Calculated properties

Crystal & Case & Theory & Remark & Result \\
\hline
reaction Ir(cyclo[CCH2CH2CHCHCH2CH2CH])* → Ir* + cyclo[CCH2CH2CHCHCH2CH2CH]* on Ir(111) precovered with 3.9 C per nm² & supercell area of 1.03 nm² & rev-vdW-DF2 & the layer rearranges into a higher form than its reference, and a lower one may exist; the search may have missed a lower arrangement of the layer; a lower path may have been missed; DFT didn't follow the whole path & breaking Ir-C bond distance at the TS 2.49 Å; ν‡ (magnitude of the imaginary frequency, fixed slab) 185 1/cm; q$_{Bader}$(ads) at the TS -0.01 e; ZPE correction to the forward barrier -0.12 eV \\
the reaction Ir(C2H5)(CO)3* + H* → Ir(CO)3* + C2H6* on Al/Ir-terminated IrAl(110) & - & rev-vdW-DF2 & - & breaking Ir-C bond distance at the TS 2.37 Å; C···H distance in the TS geometry (bond making) 1.63 Å; ν‡ (magnitude of the imaginary frequency, fixed slab) 794 1/cm; q$_{Bader}$(ads) at the TS -1.09 e; ZPE correction to the forward barrier 0.01 eV \\
the reaction Ir(cyclo[CCHCHCHCH])(CO)2* → Ir(CO)2* + cyclo[CCHCHCHCH]* on Si-terminated IrSi(011) (axes b < a < c) & - & rev-vdW-DF2 & - & breaking Ir-C bond distance at the TS 3.21 Å; ν‡ (magnitude of the imaginary frequency, fixed slab) 80 1/cm; q$_{Bader}$(ads) at the TS -1.14 e; ZPE correction to the forward barrier -0.01 eV \\